Calculated properties

Within DFT-r2SCAN, Rh (fcc) sigma-9 (221)[1-10] symmetric tilt boundary containing S (lowest-energy interstitial site, one solute atom per 0.87 nm²) (remark: this method missed its lab check) is found to have a solute segregation energy, referenced to a substitutional site in bulk Rh (negative values favour segregation) of -1.64 eV.